Formula; Space group; System; Theory; Remark; Result
polar orthorhombic (Pca21) ZrO2 with Y on 6.25% of the cation sites and Nb on 6.25% of the cation sites; -; (001) film at -2% biaxial strain, one quasi-random Zr28Y2Nb2O64 cell; r²SCAN+rVV10; -; "effective coordination number around Y 6.8; average bond length of Y 2.242 Å; effective coordination number around Zr 6.7; average bond length of Zr 2.131 Å; effective coordination number around Nb 6.6; average bond length of Nb 2.035 Å"
the reaction cyclo[CH(SiCl2)CHCHCHCH]* → cyclo[CH(SiCl)CHCHCHCH]* + Cl* on Si-terminated PtSi(011) (axes b < a < c); -; -; r²SCAN+rVV10//rev-vdW-DF2; not checked against measurements; energy of reaction with all species adsorbed separately -0.30 eV
Cu-Au compound Cu3Au; Pm-3m, no. 221; shear displacement of 1/2[110] across the (001) slip plane, d = 1.87 Å between the atomic planes on either side of the cut; PBEsol on r²SCAN geometries; not checked against measurements; "unstable stacking fault energy γ_usf with relaxation only normal to the slip plane 770 mJ/m²; γ-surface energy at the full slip vector, atoms relaxed only perpendicular to the slip plane 43.7 mJ/m²"
(Mg, Ta)-codoped w-AlN with Mg on 4.17% and Ta on 2.08% of cation sites; -; fully relaxed, single Al45Mg2TaN48 SQS, single domain; DFT-LDA; not checked against measurements; "stress-form piezoelectric constant (e33) 1.77 C/m2; stress-form piezoelectric constant (e31) -0.67 C/m2; stress-form piezoelectric constant (e15) -0.36 C/m2; substrate-clamped piezoelectric coefficient (e31,f) -1.28 C/m2"